An O atom (bonded to 4 In; 3.72 Å from the defect) (the lower in coupling of 2 such) at interstitial H (charge -1; as a hydroxyl; nearest metals In at 2.7 Å, In at 2.7 Å, Ga at 2.9 Å, In at 3.0 Å and In at 3.0 Å) in amorphous InGaO_x (In/Ga = 1/1) was studied in HSE06 on r²SCAN geometries (remark: such values missed their lab check; a learned potential made the glass; metals trap two of the electrons, and in HSE06 such forms are almost never as stable as charge +1), where its oxygen-17 quadrupolar coupling C_Q equals -1.88 MHz.

An O atom (bonded to 4 In; 3.04 Å from the defect) at an O vacancy (charge +2; the missing O was bonded to 3 In and 2 Zn; nearest metals In at 2.0 Å, In at 2.4 Å, Zn at 2.5 Å, Zn at 2.7 Å and In at 2.7 Å) in amorphous InZnO_x (In/Zn = 1/1) was studied in HSE06 on r²SCAN geometries (remark: such values missed their lab check; a learned potential made the glass), where its oxygen-17 quadrupolar coupling C_Q equals 1.90 MHz.

Within r2SCAN, an O atom (bonded to 2 Ga and 1 Zn at 1.83 to 2.01 Å) in InGaZnO$_{4}$ in a low-density amorphous state at 4.75 g/cm³ (sample 6, generated by quenching, no defect introduced) (remark: such values missed their lab check; a learned potential made the glass) is found to have an oxygen-17 quadrupolar coupling C_Q of 5.85 MHz and an electric field gradient asymmetry parameter of 0.56.

Within HSE06 on r²SCAN geometries, an O atom (bonded to 1 In, 1 Ga and 1 Zn; 3.26 Å from the defect) at interstitial H (charge -1; as a hydroxyl; nearest metals Ga at 2.4 Å, Zn at 2.6 Å, In at 2.7 Å, In at 2.7 Å and Zn at 3.0 Å) in amorphous oxide with a metal composition of In:Ga:Zn = 1:3:6 (remark: such values missed their lab check; a learned potential made the glass; metals trap two of the electrons, and in HSE06 such forms are almost never as stable as charge +1) is found to have an oxygen-17 quadrupolar coupling C_Q of 5.01 MHz.

An O atom (bonded to 2 In and 1 Ga; 3.06 Å from the defect) at interstitial H (charge +1; as a hydroxyl; nearest metals Zn at 2.2 Å, Zn at 2.5 Å, In at 2.6 Å, In at 2.7 Å and Ga at 2.9 Å) in amorphous In-Ga-Zn oxide (In:Ga:Zn = 5:1:6) was studied in LAK on r²SCAN geometries (remark: such values missed their lab check; a learned potential made the glass), where its oxygen-17 quadrupolar coupling C_Q equals 4.84 MHz.

Within HSE06 on r²SCAN geometries, an O atom (bonded to 1 In, 1 Ga and 2 Zn; 3.17 Å from the defect) at an O vacancy holding one H (charge +1; as H on metal; the missing O was bonded to 1 In and 2 Ga; nearest metals In at 1.9 Å, Ga at 2.4 Å, Ga at 2.7 Å, Zn at 3.2 Å and Zn at 3.3 Å) in amorphous oxide with a metal composition of In:Ga:Zn = 2:1:1 (remark: such values missed their lab check; a learned potential made the glass) is found to have an oxygen-17 quadrupolar coupling C_Q of 3.03 MHz.

An O atom (of a hydroxyl; neighbours In at 2.09 Å (which has 5 O), In at 2.15 Å (6 O); H at 0.977 Å; 0.98 Å from the defect) at an O vacancy holding two H (charge +2; as one H on metal and a hydroxyl; the missing O was bonded to 1 In and 2 Ga; nearest metals Ga at 1.8 Å, In at 2.1 Å, Ga at 2.2 Å, In at 3.3 Å and Ga at 3.6 Å) in amorphous InGaO_x (In/Ga = 1/2) was studied in r2SCAN (remark: such values missed their lab check; a learned potential made the glass; the structure isn't a minimum in HSE06; the sign means little, as η is near 1), where its oxygen-17 quadrupolar coupling C_Q equals 6.20 MHz and its electric field gradient asymmetry parameter equals 0.78.

Within HSE06 on r²SCAN geometries, an O atom (bonded to 2 In and 2 Zn at 1.95 to 2.32 Å) in amorphous oxide with a metal composition of In:Ga:Zn = 4:2:3 (sample 5, generated by quenching, no defect introduced) (remark: such values missed their lab check; a learned potential made the glass) is found to have an oxygen-17 quadrupolar coupling C_Q of 1.98 MHz.

An O atom (bonded to 2 In and 2 Zn; 3.38 Å from the defect) at an O vacancy (charge +2; the missing O was bonded to 1 In, 1 Ga and 2 Zn; nearest metals Zn at 2.6 Å, Zn at 2.9 Å, Ga at 3.1 Å, In at 3.1 Å and In at 3.4 Å) in amorphous oxide with a metal composition of In:Ga:Zn = 3:1:2 was studied in r2SCAN (remark: such values missed their lab check; a learned potential made the glass; includes a lasting rearrangement of the glass), where its oxygen-17 quadrupolar coupling C_Q equals 3.41 MHz and its electric field gradient asymmetry parameter equals 0.35.

An O atom (bonded to 1 Ga and 3 Zn at 1.87 to 2.08 Å) in amorphous oxide with a metal composition of In:Ga:Zn = 1:3:2 (sample 3, generated by quenching, no defect introduced) was studied in HSE06 on r²SCAN geometries (remark: such values missed their lab check; a learned potential made the glass), where its oxygen-17 quadrupolar coupling C_Q equals 2.72 MHz.

An O atom (bonded to 1 In, 1 Ga and 2 Zn; 3.22 Å from the defect) at an O vacancy (charge 0; the missing O was bonded to 1 Ga and 2 Zn; nearest metals Ga at 1.5 Å, Zn at 1.7 Å, Zn at 1.7 Å, Zn at 3.4 Å and Zn at 3.4 Å) in amorphous oxide with a metal composition of In:Ga:Zn = 1:1:4 was studied in r2SCAN (remark: such values missed their lab check; a learned potential made the glass), where its oxygen-17 quadrupolar coupling C_Q equals -2.39 MHz and its electric field gradient asymmetry parameter equals 0.51.

Within LAK on r²SCAN geometries, an O atom (bonded to 2 In and 1 Ga; 3.20 Å from the defect) at an O vacancy (charge 0; the missing O was bonded to 2 In and 1 Ga; nearest metals Ga at 1.8 Å, In at 2.1 Å, In at 2.6 Å, In at 3.1 Å and In at 3.2 Å) in amorphous oxide with a metal composition of In:Ga:Zn = 10:1:1 (remark: such values missed their lab check; a learned potential made the glass; it may ionize in a larger cell) is found to have an oxygen-17 quadrupolar coupling C_Q of 4.47 MHz.

Within LAK on r²SCAN geometries, an O atom (bonded to 3 In; 3.85 Å from the defect) at interstitial H (charge -1; as H on metal; nearest metals Zn at 1.6 Å, In at 2.0 Å, In at 3.3 Å, Ga at 3.4 Å and In at 3.6 Å) in amorphous oxide with a metal composition of In:Ga:Zn = 2:2:1 (remark: such values missed their lab check; a learned potential made the glass; usually not the lowest form at this charge; includes a lasting rearrangement of the glass) is found to have an oxygen-17 quadrupolar coupling C_Q of 4.12 MHz.

Within r²SCAN with semicore states, an O atom (bonded to 3 In at 2.12 to 2.26 Å) in amorphous oxide with a metal composition of In:Ga:Zn = 5:1:3 (sample 2, generated by quenching, no defect introduced) (remark: such values missed their lab check; a learned potential made the glass) is found to have an oxygen-17 quadrupolar coupling C_Q of 6.46 MHz.

An O atom (bonded to 1 Ga and 2 Zn; 3.56 Å from the defect) at an O vacancy (charge +2; the missing O was bonded to 1 Ga and 2 Zn; nearest metals Zn at 2.5 Å, Zn at 2.5 Å, Ga at 2.9 Å, Ga at 3.1 Å and Ga at 3.4 Å) in amorphous GaZnO_x (Ga/Zn = 1/2) was studied in r2SCAN (remark: such values missed their lab check; a learned potential made the glass; includes a lasting rearrangement of the glass), where its oxygen-17 quadrupolar coupling C_Q equals 5.29 MHz and its electric field gradient asymmetry parameter equals 0.63.

Within r2SCAN, an O atom (bonded to 2 In and 2 Zn at 1.98 to 2.46 Å) in amorphous oxide with a metal composition of In:Ga:Zn = 3:1:1 (sample 1, generated by quenching, no defect introduced) (remark: such values missed their lab check; a learned potential made the glass) is found to have an oxygen-17 quadrupolar coupling C_Q of -3.11 MHz and an electric field gradient asymmetry parameter of 0.19.

An O atom (bonded to 1 In, 1 Ga and 2 Zn at 2.04 to 2.24 Å) in amorphous oxide with a metal composition of In:Ga:Zn = 3:2:1 (sample 2, generated by quenching, no defect introduced) was studied in HSE06 on r²SCAN geometries (remark: such values missed their lab check; a learned potential made the glass), where its oxygen-17 quadrupolar coupling C_Q equals -1.18 MHz.